Computed values

sillimanite (Al₂SiO₅)
functional: DFT (PBEsol)
longest distance from O to its first shell of neighbours: 1.952 Å

orthorhombic TiRu₃O₈ in Immm, ε_biax = +1.6% in the (001) plane
functional: r2SCAN meta-GGA
longest distance from O to its first shell of neighbours: 2.040 Å
strain normal to the (001) plane: -0.803 %

monoclinic Zr₂TiGeO₈ in Cm, under 10 GPa pressure
functional: r2SCAN meta-GGA
longest distance from O to its first shell of neighbours: 2.149 Å
change in volume: -5.607 %

CsH2PO4 in P21/m, +1.5% biaxial strain in the (001) plane
functional: DFT (PBE)
longest distance from O to its first shell of neighbours: 1.602 Å
strain normal to the (001) plane: -1.216 %

orthorhombic RuNbO₄ in Cmmm, ε_biax = +2.4% in the (100) plane
functional: DFT (PBE)
longest distance from O to its first shell of neighbours: 2.121 Å
strain normal to the (100) plane: -1.841 %

monoclinic MgCdSn₂O₆ in Cm, -3% axial strain in the [100] direction
functional: DFT (PBE)
longest distance from O to its first shell of neighbours: 2.241 Å
mean transverse strain: 0.950 %

orthorhombic KScHf₂O₆ in Amm2, under 15 GPa pressure
functional: r2SCAN meta-GGA
longest distance from O to its first shell of neighbours: 2.196 Å
change in volume: -7.969 %

Si2CO6 in C2, +1% uniaxial strain along [010]
functional: DFT (PBE)
longest distance from O to its first shell of neighbours: 1.624 Å
mean transverse strain: -0.255 %

orthorhombic PbZrO₃ in Amm2, ε_biax = +1% in the (010) plane
functional: DFT (PBEsol)
longest distance from O to its first shell of neighbours: 2.205 Å
strain normal to the (010) plane: -0.784 %

orthorhombic TiTaO₄ in Pmn2₁, ε_biax = -2% in the (100) plane
functional: DFT (PBE)
longest distance from O to its first shell of neighbours: 2.076 Å
strain normal to the (100) plane: 1.829 %

NdOCl in Cmme, +1% uniaxial strain along [100]
functional: DFT (PBE)
longest distance from O to its first shell of neighbours: 2.342 Å
mean transverse strain: -0.343 %

monoclinic HfZrTi₂O₈ in Pm, +1.5% axial strain in the [010] direction
functional: DFT (PBEsol)
longest distance from O to its first shell of neighbours: 2.298 Å
mean transverse strain: -0.320 %

orthorhombic KNbO₃ in Amm2
functional: DFT (PBE)
longest distance from O to its first shell of neighbours: 2.006 Å

Ge3SiO8 in Cmmm, +0.5% biaxial strain in the (100) plane
functional: DFT (PBE)
longest distance from O to its first shell of neighbours: 1.963 Å
strain normal to the (100) plane: -0.163 %

monoclinic GeSiN₂O in Cc, ε_biax = +1% in the (001) plane
functional: DFT (PBEsol)
longest distance from O to its first shell of neighbours: 1.773 Å
strain normal to the (001) plane: -0.236 %

orthorhombic Sn₂HfTiO₆ in Amm2, -1.2% axial strain in the [001] direction
functional: DFT (PBEsol)
longest distance from O to its first shell of neighbours: 2.193 Å
mean transverse strain: 0.262 %